{"compound": "Sn3Ge3Se5Te", "space_group": "P1", "system": "neutral Sn-on-Ge antisite (next to 6 Se), 36-atom cell, from the pure elements", "method": "PBEsol", "E_f [eV]": -0.4}